DFT results

Formula	System	Theory	Remark	Potential energy V (zero for the slab at rest with the projectile far away) [eV]
clean W(100)	one impact of a neutral 25 eV He atom, normal incidence, aim line 1.16 Å off one topmost W and 1.63 Å off a second topmost W, 0 K, frame of greatest force on the projectile	PBEsol on r2SCAN geometries	not checked against measurements; one trajectory, not a mean	21.53